Computed values

a shorted capacitor of polar (Pca21) HfO2 (001) between Mo(110) electrodes, 8 cation planes thick, bcc Mo strained to fit the film, abrupt single-domain model, polarization counted from cubic fluorite, with 1 O removed for each outermost cation at its top interface, at the top electrode
functional: PBEsol on r2SCAN+rVV10 geometries
remark: the same calculation in r2SCAN+rVV10 missed its lab check; includes any change in the interface's bonding
change in the electron barrier on polarization switching (pointing away from the electrode minus toward it): 0.87 eV

short-circuited Mo(110)/Pca2_1-ZrO$_2$(001)/Mo(110) heterostructure, 8 cation planes thick, bcc Mo strained to fit the film, abrupt single-domain model, polarization counted from cubic fluorite, with 1/2 O removed and 1/2 N added for each outermost cation at its top interface, at the top electrode
functional: r2SCAN+rVV10
remark: this method missed its lab check; includes any change in the interface's bonding
change in the electron barrier on polarization switching (pointing away from the electrode minus toward it): 0.68 eV
effective screening length: 0.061 Å

short-circuited capacitor of wurtzite Al$_{0.67}$Sc$_{0.33}$N (0001) between a Mo(110) bottom electrode and a W(110) top electrode, 8 cation planes thick, ordered alloy with zigzag chains of the rarer cation, bcc Mo and bcc W strained to fit the film, abrupt single-domain model, at the bottom electrode
functional: RPBE on r2SCAN+rVV10 geometries
remark: the same calculation in r2SCAN+rVV10 missed its lab check; includes any change in the interface's bonding
change in the electron barrier on polarization switching (pointing away from the electrode minus toward it): -0.31 eV

a shorted capacitor of polar (Pca21) Hf0.5Zr0.5O2 (001) between IrAl(110) electrodes, 8 cation planes thick, ordered alloy, CsCl-type IrAl strained to fit the film, abrupt single-domain model, polarization counted from cubic fluorite
functional: TASK on r2SCAN+rVV10 geometries
remark: the same calculation in r2SCAN+rVV10 missed its lab check; includes any change in the interface's bonding
change in the electron barrier on polarization switching (pointing away from the electrode minus toward it): -0.28 eV

shorted MIM capacitor with a wurtzite Al$_{0.67}$Sc$_{0.33}$N(0001) dielectric and Mo(110) electrodes, 8 cation planes thick, ordered alloy with zigzag chains of the rarer cation, bcc Mo strained to fit the film, abrupt single-domain model, with Ru in place of the metal of the electrode's first plane at its top interface, at the bottom electrode
functional: LDA on r2SCAN+rVV10 geometries
remark: the same calculation in r2SCAN+rVV10 missed its lab check; an electrode reconstructed; includes any change in the interface's bonding
change in the electron barrier on polarization switching (pointing away from the electrode minus toward it): -0.25 eV

a shorted capacitor of polar (Pca21) Hf0.5Zr0.5O2 (001) between RuAl(110) electrodes, 8 cation planes thick, ordered alloy, CsCl-type RuAl strained to fit the film, abrupt single-domain model, polarization counted from cubic fluorite, with 1/2 O removed and 1/2 F added for each outermost cation at its top interface, at the bottom electrode
functional: PBEsol with a finer k-mesh on r2SCAN+rVV10 geometries
remark: the same calculation in r2SCAN+rVV10 missed its lab check; includes any change in the interface's bonding
change in the electron barrier on polarization switching (pointing away from the electrode minus toward it): -0.03 eV

short-circuited Mo(110)/Pca2_1-Hf$_{0.5}$Zr$_{0.5}$O$_2$(001)/Mo(110) heterostructure, 8 cation planes thick, ordered alloy, bcc Mo strained to fit the film, abrupt single-domain model, polarization counted from cubic fluorite, with W in place of the metal of the electrode's first plane at its top interface, at the top electrode
functional: TASK on r2SCAN+rVV10 geometries
remark: the same calculation in r2SCAN+rVV10 missed its lab check; includes any change in the interface's bonding
change in the electron barrier on polarization switching (pointing away from the electrode minus toward it): -0.53 eV

NbN/Hf$_{0.5}$Zr$_{0.5}$O$_2$/NbN capacitor (polar Pca2_1 (001) film, (110) electrodes, short-circuited), ordered alloy, 8 cation layers thick, NbN (NaCl structure) strained to the film's in-plane lattice, single-domain state, abrupt interfaces, polarization zero at cubic fluorite
functional: r2SCAN+rVV10
remark: this method missed its lab check; includes any change in the interface's bonding
change in the electron barrier on polarization switching (pointing away from the electrode minus toward it): 1.55 eV
effective screening length: 0.210 Å

zero-bias junction of w-Al$_{0.67}$Sc$_{0.33}$N(0001) with Ti-terminated TiN(111) on both sides, 8 cation planes thick, ordered alloy with zigzag chains of the rarer cation, rock-salt TiN strained to fit the film, abrupt single-domain model, with Sc in place of all the outermost cations at its top interface, at the top electrode
functional: TASK on r2SCAN+rVV10 geometries
remark: the same calculation in r2SCAN+rVV10 missed its lab check; the electrode is strained by up to 5.6%; carriers spilled into the film in r2SCAN+rVV10, so barriers and fields reflect a pinned band edge, not the interface; includes any change in the interface's bonding
change in the electron barrier on polarization switching (pointing away from the electrode minus toward it): -2.43 eV

MFM capacitor of tetragonal (P4mm) PbZr$_{0.5}$Ti$_{0.5}$O$_3$ (001) with its Ni-terminated NiAl(001) top and bottom electrodes shorted, 17 cation planes thick, ending in PbO, ordered alloy, CsCl-type NiAl strained to fit the film, abrupt single-domain model
functional: PBEsol with a finer k-mesh on r2SCAN+rVV10 geometries
remark: the same calculation in r2SCAN+rVV10 missed its lab check; includes any change in the interface's bonding
change in the electron barrier on polarization switching (pointing away from the electrode minus toward it): 0.68 eV

a shorted capacitor of polar (Pca21) HfO2 (001) between V(110) electrodes, 8 cation planes thick, bcc V strained to fit the film, abrupt single-domain model, polarization counted from cubic fluorite
functional: PBEsol with a finer k-mesh on r2SCAN+rVV10 geometries
remark: the same calculation in r2SCAN+rVV10 missed its lab check; includes any change in the interface's bonding
change in the electron barrier on polarization switching (pointing away from the electrode minus toward it): 0.23 eV

MoN(0001)/w-Al$_{0.86}$Sc$_{0.14}$N(0001)/MoN(0001) junction in short circuit with N termination of both electrodes, MoN of NiAs structure type constrained to the film's in-plane cell, ordered alloy 8 cationic layers thick with minority cations along zigzag chains, one domain, sharp interfaces
functional: PBEsol with a finer k-mesh on r2SCAN+rVV10 geometries
remark: the same calculation in r2SCAN+rVV10 missed its lab check; an electrode reconstructed; sensitive to spin; includes any change in the interface's bonding
change in the electron barrier on polarization switching (pointing away from the electrode minus toward it): -0.69 eV

TiN/o-Hf$_{0.5}$Zr$_{0.5}$O$_2$/TiN stack in short circuit ((001)-oriented Pca2_1 film, N-terminated (111) electrodes), 8 cation planes thick, ordered alloy, rock-salt TiN strained to fit the film, abrupt single-domain model, polarization counted from cubic fluorite, with 1 O removed for each outermost cation at its top interface, at the top electrode
functional: PBEsol with a finer k-mesh on r2SCAN+rVV10 geometries
remark: the same calculation in r2SCAN+rVV10 missed its lab check; an electrode reconstructed; includes any change in the interface's bonding
change in the electron barrier on polarization switching (pointing away from the electrode minus toward it): 1.53 eV

a shorted capacitor of wurtzite Al0.67Sc0.33N (0001) between Pt(111) electrodes, 8 cation planes thick, ordered alloy with zigzag chains of the rarer cation, fcc Pt strained to fit the film, single domain, with In in place of all the outermost cations at its top interface, at the top electrode
functional: RPBE on r2SCAN+rVV10 geometries
remark: the same calculation in r2SCAN+rVV10 missed its lab check; a band edge is near the Fermi level in r2SCAN+rVV10, so carriers may spill into the film; an interface reacted; includes any change in the interface's bonding
change in the electron barrier on polarization switching (pointing away from the electrode minus toward it): -0.78 eV

polar orthorhombic Hf$_{0.5}$Zr$_{0.5}$O$_2$(111) thin film (space group Pca2_1) with rhodium (111) top and bottom electrodes shorted together, 6 cation planes thick, ordered alloy, fcc Rh strained to fit the film, abrupt single-domain model, polarization counted from cubic fluorite, with 1/2 N added for each outermost cation at its top interface, at the top electrode
functional: r2SCAN+rVV10
remark: this method missed its lab check; includes any change in the interface's bonding
change in the electron barrier on polarization switching (pointing away from the electrode minus toward it): 0.31 eV
effective screening length: 0.045 Å

TiN/o-ZrO$_2$/TiN stack in short circuit ((001)-oriented Pca2_1 film, Ti-terminated (111) electrodes), 8 cation planes thick, rock-salt TiN strained to fit the film, abrupt single-domain model, polarization counted from cubic fluorite, with 1/2 N added for each outermost cation at its top interface, at the bottom electrode
functional: PBEsol with a finer k-mesh on r2SCAN+rVV10 geometries
remark: the same calculation in r2SCAN+rVV10 missed its lab check; a band edge is near the Fermi level in r2SCAN+rVV10, so carriers may spill into the film; electrons in the film probably pin an interface's barrier; includes any change in the interface's bonding
change in the electron barrier on polarization switching (pointing away from the electrode minus toward it): 0.53 eV

MFM capacitor of tetragonal (P4mm) PbTiO$_3$ (001) with its Co-terminated CoAl(001) top and bottom electrodes shorted, 16 cation planes thick, ending in TiO2 below and PbO above, CsCl-type CoAl strained to fit the film, abrupt single-domain model, at the bottom electrode
functional: PBEsol with a finer k-mesh on r2SCAN+rVV10 geometries
remark: the same calculation in r2SCAN+rVV10 missed its lab check; carriers spilled into the film in r2SCAN+rVV10, so barriers and fields reflect a pinned band edge, not the interface; sensitive to spin; includes any change in the interface's bonding
change in the electron barrier on polarization switching (pointing away from the electrode minus toward it): 0.93 eV

zero-bias junction of w-ZnO(0001) with N-terminated ZrN(111) on both sides, film: 8 cation layers, single domain, electrodes: cubic (B1) ZrN strained to film, interfaces: abrupt
functional: PBEsol with a finer k-mesh on r2SCAN+rVV10 geometries
remark: the same calculation in r2SCAN+rVV10 missed its lab check; carriers spilled into the film in r2SCAN+rVV10, so barriers and fields reflect a pinned band edge, not the interface; includes any change in the interface's bonding
change in the electron barrier on polarization switching (pointing away from the electrode minus toward it): 1.13 eV

short-circuited Ag(111)/Pca2_1-HfO$_2$(001)/Ag(111) heterostructure, t$_{FE}$ = 8 cation layers, Ag (fcc) strained to the FE, abrupt interfaces, single domain, P referenced to Fm-3m fluorite
functional: TASK on r2SCAN+rVV10 geometries
remark: the same calculation in r2SCAN+rVV10 missed its lab check; includes any change in the interface's bonding
change in the electron barrier on polarization switching (pointing away from the electrode minus toward it): 0.05 eV

TiC/o-HfO$_2$/TiC stack in short circuit ((001)-oriented Pca2_1 film, Ti-terminated (111) electrodes), thickness: 8 cation planes, electrodes: TiC (B1) strained to the film, model: abrupt single-domain, P reference: cubic fluorite
functional: TASK on r2SCAN+rVV10 geometries
remark: the same calculation in r2SCAN+rVV10 missed its lab check; includes any change in the interface's bonding
change in the electron barrier on polarization switching (pointing away from the electrode minus toward it): 0.66 eV

a shorted capacitor of wurtzite Ga0.67Sc0.33N (0001) between C-ended TiC(111) electrodes, 8 cation planes thick, ordered alloy with zigzag chains of the rarer cation, rock-salt TiC strained to fit the film, single domain
functional: PBEsol on r2SCAN+rVV10 geometries
remark: the same calculation in r2SCAN+rVV10 missed its lab check; the electrode is strained by up to 6.3%; an electrode reconstructed; an interface reacted; includes any change in the interface's bonding
change in the electron barrier on polarization switching (pointing away from the electrode minus toward it): -0.13 eV

a shorted capacitor of tetragonal (P4mm) PbTiO3 (001) between Ni-ended NiAl(001) electrodes, 16 cation planes thick, ending in TiO2 below and PbO above, CsCl-type NiAl strained to fit the film, abrupt single-domain model, at the top electrode
functional: r2SCAN+rVV10
remark: this method missed its lab check; carriers spilled into the film in r2SCAN+rVV10, so barriers and fields reflect a pinned band edge, not the interface; includes any change in the interface's bonding
change in the electron barrier on polarization switching (pointing away from the electrode minus toward it): 0.44 eV
effective screening length: 0.027 Å

short-circuited Ru(0001)/Pca2_1-HfO$_2$(111)/Ru(0001) heterostructure, 6 cation planes thick, hcp Ru strained to fit the film, abrupt single-domain model, polarization counted from cubic fluorite, with 1/2 F added for each outermost cation at its top interface, at the bottom electrode
functional: LDA on r2SCAN+rVV10 geometries
remark: the same calculation in r2SCAN+rVV10 missed its lab check; includes any change in the interface's bonding
change in the electron barrier on polarization switching (pointing away from the electrode minus toward it): -0.16 eV

capacitor stack at 0 V (film: wurtzite AlN (0001), both electrodes: Ru (0001)), 8 cation planes thick, hcp Ru strained to fit the film, abrupt single-domain model, with 1/3 N added for each outermost cation at its top interface, at the bottom electrode
functional: PBEsol with a finer k-mesh on r2SCAN+rVV10 geometries
remark: the same calculation in r2SCAN+rVV10 missed its lab check; includes any change in the interface's bonding
change in the electron barrier on polarization switching (pointing away from the electrode minus toward it): -0.08 eV

a shorted capacitor of wurtzite Al0.86Sc0.14N (0001) between Ta-ended TaN(111) electrodes, 8 cation planes thick, ordered alloy with zigzag chains of the rarer cation, rock-salt TaN strained to fit the film, abrupt single-domain model
functional: LDA on r2SCAN+rVV10 geometries
remark: the same calculation in r2SCAN+rVV10 missed its lab check; an electrode reconstructed; includes any change in the interface's bonding
change in the electron barrier on polarization switching (pointing away from the electrode minus toward it): -0.17 eV

a shorted capacitor of polar (Pca21) Hf0.5Zr0.5O2 (111) between Ru(0001) electrodes, 6 cation planes thick, ordered alloy, hcp Ru strained to fit the film, abrupt single-domain model, polarization counted from cubic fluorite, with Mo in place of all the outermost cations and 1 O added for each outermost cation at its top interface, at the bottom electrode
functional: spin-polarized r2SCAN+rVV10 on geometries relaxed without spin
remark: the same calculation in r2SCAN+rVV10 missed its lab check; rough, as the potential in the film isn't linear; includes any change in the interface's bonding
change in the electron barrier on polarization switching (pointing away from the electrode minus toward it): -0.12 eV

shorted MIM capacitor with a wurtzite AlN(0001) dielectric and Pt(111) electrodes, 8 cation planes thick, fcc Pt strained to fit the film, abrupt single-domain model, with 2/3 N added for each outermost cation at its top interface, at the top electrode
functional: PBEsol on r2SCAN+rVV10 geometries
remark: the same calculation in r2SCAN+rVV10 missed its lab check; an electrode reconstructed; includes any change in the interface's bonding
change in the electron barrier on polarization switching (pointing away from the electrode minus toward it): 0.49 eV

polar orthorhombic Hf$_{0.5}$Zr$_{0.5}$O$_2$(111) thin film (space group Pca2_1) with platinum (111) top and bottom electrodes shorted together, 6 cation planes thick, ordered alloy, fcc Pt strained to fit the film, abrupt single-domain model, polarization counted from cubic fluorite, with 1/2 H added for each outermost cation at its top interface, at the bottom electrode
functional: TASK on r2SCAN+rVV10 geometries
remark: the same calculation in r2SCAN+rVV10 missed its lab check; an electrode reconstructed; includes any change in the interface's bonding
change in the electron barrier on polarization switching (pointing away from the electrode minus toward it): 0.09 eV

a shorted capacitor of tetragonal (P4mm) PbTiO3 (001) between Ru-ended RuAl(001) electrodes, 16 cation planes thick, ending in TiO2 below and PbO above, CsCl-type RuAl strained to fit the film, abrupt single-domain model, at the bottom electrode
functional: r2SCAN+rVV10
remark: this method missed its lab check; the electrode is strained by up to 8.0%; carriers spilled into the film in r2SCAN+rVV10, so barriers and fields reflect a pinned band edge, not the interface; includes any change in the interface's bonding
change in the electron barrier on polarization switching (pointing away from the electrode minus toward it): 1.02 eV
effective screening length: 0.053 Å

zero-bias junction of w-Zn$_{0.67}$Mg$_{0.33}$O(0001) with Zr-terminated ZrN(111) on both sides, 8 cation planes across the film, ordered cation sublattice with zigzag chains of the minority species, film's in-plane lattice imposed on NaCl-type ZrN, no domain walls
functional: RPBE on r2SCAN+rVV10 geometries
remark: the same calculation in r2SCAN+rVV10 missed its lab check; an interface reacted; carriers spilled into the film in r2SCAN+rVV10, so barriers and fields reflect a pinned band edge, not the interface; includes any change in the interface's bonding
change in the electron barrier on polarization switching (pointing away from the electrode minus toward it): 0.67 eV

IrO$_2$/o-Hf$_{0.5}$Zr$_{0.5}$O$_2$/IrO$_2$ stack in short circuit ((001)-oriented Pca2_1 film, O-terminated (100) electrodes), 8 cation planes thick, ordered alloy, rutile IrO2 strained to fit the film, abrupt single-domain model, polarization counted from cubic fluorite, with 1 O added for each outermost cation at its top interface, at the bottom electrode
functional: LDA on r2SCAN+rVV10 geometries
remark: the same calculation in r2SCAN+rVV10 missed its lab check; carriers spilled into the film in r2SCAN+rVV10, so barriers and fields reflect a pinned band edge, not the interface; includes any change in the interface's bonding
change in the electron barrier on polarization switching (pointing away from the electrode minus toward it): 1.76 eV

TaN/o-Hf$_{0.5}$Zr$_{0.5}$O$_2$/TaN stack in short circuit ((001)-oriented Pca2_1 film, Ta-terminated (111) electrodes), 8 cation planes thick, ordered alloy, rock-salt TaN strained to fit the film, abrupt single-domain model, polarization counted from cubic fluorite, with 1/2 N added for each outermost cation at its top interface, at the bottom electrode
functional: TASK on r2SCAN+rVV10 geometries
remark: the same calculation in r2SCAN+rVV10 missed its lab check; an electrode reconstructed; includes any change in the interface's bonding
change in the electron barrier on polarization switching (pointing away from the electrode minus toward it): -0.84 eV